First-principles data

GGA-PBEsol run on ordered Ga₀.₅Al₀.₅P₀.₈₇₅As₀.₁₂₅ (P3m1, no. 156), -1% uniaxial strain along [0001] finished: average Poisson strain = 0.196 %
GGA-PBEsol run on Ba2NdSbO6 (R-3), -1.2% uniaxial strain along [0001] finished: average Poisson strain = 0.354 %
GGA-PBE run on MnCo4Ni3 (P-4m2), -1% uniaxial strain along [001] finished: average Poisson strain = 0.411 %
r²SCAN run on MgIn2HfO6 (P-3m1), +1.5% uniaxial strain along [11-20] finished: average Poisson strain = -0.516 %
GGA-PBE run on ordered Cd₀.₂₅Zn₀.₇₅S (P3m1, no. 156), +0.8% uniaxial strain along [0001] finished: average Poisson strain = -0.218 %
GGA-PBEsol run on YSc₂InN₄ (R3̄m, no. 166), -1.2% uniaxial strain along [0001] finished: average Poisson strain = 0.256 %
GGA-PBEsol run on hexagonal ReB₂, -2% uniaxial strain along [1-100] finished: average Poisson strain = 0.339 %
GGA-PBE run on NiAgCu2 (R3m), -2% uniaxial strain along [0001] finished: average Poisson strain = 0.590 %
GGA-PBEsol run on Sr₃Ti₂SnO₉ (P4/mmm, no. 123), -0.8% uniaxial strain along [001] finished: average Poisson strain = 0.184 %
GGA-PBE run on Mn3Ir (P63/mmc), -1.5% uniaxial strain along [1-100] finished: average Poisson strain = 0.428 %
GGA-PBEsol run on In₃Ga₂AlN₆ (P3m1, no. 156), +0.5% uniaxial strain along [0001] finished: average Poisson strain = -0.120 %
GGA-PBE run on Pd5B (I4/mmm), -1.2% uniaxial strain along [110] finished: average Poisson strain = 0.410 %
GGA-PBEsol run on Fe2CoNi2 (I4mm), -3.6% uniaxial strain along [001] finished: average Poisson strain = 1.362 %
GGA-PBEsol run on ordered CuIn₀.₅Al₀.₅O₂ (R3̄m, no. 166), +2% uniaxial strain along [0001] (remark: doubtful) finished: average Poisson strain = -0.726 %
r²SCAN run on HfZrCN (P3m1, no. 156), +1.2% uniaxial strain along [1-100] finished: average Poisson strain = -0.242 %
GGA-PBEsol run on ordered CuIn₀.₅Ga₀.₅O₂ (P3̄m1, no. 164), -2.4% uniaxial strain along [1-100] finished: average Poisson strain = 0.671 %